Simulation summary

Compound & Space group & observed & Functional & Remark & Density [g/cm3] \\
\hline
Sr3Pd8Bi & R3m & - & r2SCAN meta-GGA & - & 9.14 \\
Ba4IrGa & C2/c & - & r2SCAN meta-GGA & - & 5.65 \\
ZnFe$_{3}$Sb$_{8}$ & P2/m, #10 & - & r2SCAN meta-GGA & - & 7.61 \\
SnS$_{2}$ & P6$_{3}$/mmc, #194 & SnS2 (P-3m1): density 4.6 g/cm³ (specific gravity relative to water) & r2SCAN+rVV10 & elastically unstable & 3.92 \\
MnGe$_{2}$F$_{6}$ & C2/c, #15 & - & r2SCAN+U+rVV10 & elastically unstable & 3.71 \\
SrBiS2F & P4/nmm & - & r2SCAN+rVV10 & - & 5.58 \\
Cs2CdBr4 & P21/c & - & r2SCAN+rVV10 & - & 4.22 \\
Pd$_{2}$CaBa$_{2}$ & Immm, #71 & - & r2SCAN meta-GGA & elastically unstable & 5.36 \\
HfInCuSeS$_{2}$ & Cmcm, #63 & - & r2SCAN meta-GGA & elastically unstable & 6.25 \\
VTaMgO$_{6}$ & P4$_{2}$nm, #102 & - & r2SCAN meta-GGA & - & 6.11 \\
FeSr$_{3}$Sb$_{2}$O$_{9}$ & C2/m, #12 & - & r2SCAN+U & - & 6.01 \\
Na$_{3}$Sc$_{2}$B$_{3}$O$_{9}$ & R$\bar{3}$c, #167 & - & r2SCAN meta-GGA & - & 2.62 \\